| compound | space group | system | functional | remark | result |
|---|---|---|---|---|---|
| V2MoO6 | P-31m | +1.2% biaxial strain in the (0001) plane | DFT (r2SCAN) | - | density of states within about 0.2 eV of the Fermi level 0.287 states/eV per atom; spin polarisation near the Fermi level 100 %; largest spin moment on one atom 1.478 μB; energy relative to the unstrained cell 3.102 meV/atom; mean in-plane stress, positive in tension 4.394 GPa |
| Mg3HfIr8 | No. 156 | - | MACE-MPA-0 (machine-learned potential) | without LO-TO splitting | top optical phonon 242 cm-1 |
| In2GaP2As | Immm | - | hybrid DFT (HSE06) | - | calculated band gap 0.00 eV |
| AlIn2Se3 | No. 1 | - | r2SCAN+D3(BJ) | - | volume 27.9 Å³/atom |
| Si2H4O2SSe | No. 7 | - | r2SCAN+D3(BJ) | - | volume 14.1 Å³/atom |
| MnCo3Ga2 | No. 164 | - | BEEF-vdW | doubtful | spin polarisation near the Fermi level 32.22 % |
| BaRhO6Cl | No. 149 | - | MACE-MPA-0 (machine-learned potential) | - | volume 15.0 Å³/atom |
| CaMgV2O7 | C2 | - | hybrid DFT (HSE06) | - | density 3.168 g/cm³; mean distance to the nearest neighbour 1.777 Å; lattice constant a 7.019 Å; lattice constant b 8.787 Å; lattice constant c 4.841 Å; β of the conventional cell 102.3 ° |
| MgNa2SnSe4 | I-4 | - | DFT (LDA) | - | calculated smallest direct gap 1.583 eV |
| ScGaAl2As4 | No. 12 | - | revTPSS | - | density of states within about 0.2 eV of the Fermi level 0.312 states/eV per atom |
| ScTiPd6 | No. 123 | - | HSEsol | - | calculated band gap 0.00 eV |
| TaNbPtCo3 | R3m | - | RPA@PBEsol | doubtful: it includes the strain energy of another functional's geometry | energy of formation -0.23 eV/atom |
| Y2SSe2 | No. 12 | - | DFT (r2SCAN) | - | volume 27.8 Å³/atom |
| Mg2Zr2Mn | No. 139 | -3% strain along [110], no Poisson relaxation | vdW-DF | - | density of states within about 0.2 eV of the Fermi level 0.764 states/eV per atom |
| Pd2AuTl | No. 131 | 6 GPa | WC | - | calculated band gap 0.00 eV |
| Na2AlH5 | No. 123 | +3.6% isotropic strain within the (110) plane | hybrid DFT (HSE06) | - | onset of strong absorption (10 per μm) 5.682 eV; reflectance at 589 nm 6.636 %; refractive index at 589 nm 1.694; extinction coefficient at 589 nm 0.000; refractive index at 193 nm 2.239; extinction coefficient at 193 nm 0.568 |
| AgCu | P4/mmm | -0.75% uniaxial strain along [110] | EAM (force field) | - | energy relative to the unstrained cell 0.157 meV/atom; uniaxial stress, positive in tension -0.450 GPa |
| N2Se3O2 | C2/c | - | rev-vdW-DF2 | - | density 3.914 g/cm³; mean distance to the nearest neighbour 1.722 Å; lattice constant a 18.27 Å; lattice constant b 4.482 Å; lattice constant c 6.158 Å; β of the conventional cell 91.89 ° |
| Zr8Co3Cu | C222 | +1% biaxial strain in the (010) plane | DFT-PBEsol | - | volume 17.9 Å³/atom |
| Sr2Ca4SeTe5 | C2/m | -1% uniaxial strain along [010] | DFT-PBEsol | doubtful | mean electron mass 0.34 m_e |
| CdGeN2 | R-3m | - | DFT-PBEsol | without LO-TO splitting | top optical phonon 896 cm-1 |
| SrCu2GeSb2 | No. 164 | using the SrCu2SnSb2 cell parameters | PET-MAD-S 1.6 (machine-learned potential) | - | shear modulus (Hill average) 15.76 GPa; Young's modulus (Hill average) 41.65 GPa; elastic constant C11 79.44 GPa; elastic constant C12 49.69 GPa; elastic constant C13 19.03 GPa; elastic constant C33 44.91 GPa |
| Ta3Nb4 | No. 139 | - | DFT (r2SCAN) | without LO-TO splitting | top optical phonon 202 cm-1 |
| W3S2Se2Te2 | P3m1 | at 1 GPa | GW (G₀W₀@HSE06) | - | calculated band gap 1.09 eV |